DFT results

r²SCAN on r²SCAN+rVV10 geometries run on amorphous InGaZnO4, reaction Zn-O + H2 → Zn-H + H-O of one molecule with one Zn-O bond, at one 2.06 Å bond picked as typical, with the attacked Zn bonded to 5 O, and the leaving O to 2 Zn and 2 In at angles of 84°, 115° and 138° to the bond (remark: barely checked against measurements; a learned potential made the glass; probably about 0.2 eV too low, to judge by coupled cluster on molecules; the search is unsure in glasses with a metal; reducing the cations instead may be far more favourable) finished: reaction barrier measured from the free molecule and the empty glass = 1.59 eV, E_a (from the molecule's lowest state next to the bond) = 0.96 eV
ωB97X-D3(BJ) run on gas-phase oxidative addition Rh(EtCp) + H2O → RhH(EtCp)(OH) finished: ΔS_act at 298 K and 1 bar (triplet PES, separated reactants as reference) = -145.9 J/(mol K), zero-point energy contribution to the activation enthalpy relative to the separated reactants on the triplet pathway = -4.8 kJ mol⁻¹
rev-vdW-DF2 run on pristine Al(111), band of the rock of CH3 bonded to N (mixed with the antisymmetric deformation of CH3 bonded to N; the highest in wavenumber of 3 such; 4 modes per cell) at the reacting site after the step Hf(NMe2)4 → Hf(NMe2)3* + NMe2*, slab model with a cell area of 1.1 nm² (remark: such values missed their lab check in r2SCAN+rVV10; the product may have lower forms) finished: intensity-weighted mean harmonic frequency = 1228 cm⁻¹
HSE06 run on monoclinic HfO2 (P21/c), Sc on Hf's site next to Ti on Hf's site, charge 0, spin 1/2, about C1 symmetry, nucleus: O with 2 Hf at 2.15 to 2.23 Å and 1 Sc at 2.19 Å, with the most spin (remark: a lower, rearranged state exists) finished: spin-up minus spin-down p occupation in the atom's PAW sphere = 0.647 electrons